First-principles data

* Al3Cu2RbO6 in P21/m, spin-unpolarized: DFT (r2SCAN) enthalpy of formation -2.4 eV atom⁻¹
* Zn3Ni2U in Imm2: DFT (r2SCAN) elastic shear modulus 40 GPa, elastic modulus (E) 109 GPa
* CoFeSi2 in P21: revTPSS largest atom-resolved magnetic moment 0.64 μB, saturation magnetization 0.28 T, abs(P(EF)) 4 %, energy change from FM to the most stable non-FM ordering 23 meV per magnetic atom
* Ti3Cu2La2SrBa2O15 in Pma2: r²SCAN+U enthalpy of formation -3.0 eV atom⁻¹
* Co2SmB2 in I4/mmm: DFT (r2SCAN) mass density 7.85 g/cc, electronic density of states at the Fermi level N(EF) 0.33 per eV per atom
* GeS in P31c: optB86b-vdW mass density 3.89 g/cc, energy relative to competing phases 40 meV/atom [lab value: GeS (amorphous): density 3.31 g/cm³]
* Cs6C32Te9 in Pmm2: r²SCAN+rVV10 average volume per atom 21 Å³/atom
* La2O2CN2 in Cmce: DFT (r2SCAN) magnetic moment per atom 0.0 μB/atom
* Be5Cu in F-43m: MS2 magnetic moment per atom 0.0 μB/atom
* Na3CuN4O12 in R-3: r²SCAN+U+rVV10 average volume per atom 11 Å³/atom
* AlGa3Mo in R-3m: hybrid DFT (HSE06) theoretical energy band gap 0.2 eV
* Cu2SrSi2(101) surface in I4/mmm: DFT-PBEsol work function 2.5 eV
* LiCo4P12 in Im-3: DFT (r2SCAN) average volume per atom 14 Å³/atom
* CuNaRb4O3 in C2/m: r²SCAN+rVV10 average volume per atom 24 Å³/atom
* Co6Sc2B in I4/mmm: DFT (r2SCAN) mass density 7.08 g/cc, energy relative to competing phases 114 meV/atom, cohesive energy 4.89 eV atom⁻¹, electronic density of states at the Fermi level N(EF) 0.42 per eV per atom
* Nb4Be4N7 in P63/m: DFT (r2SCAN) average volume per atom 9 Å³/atom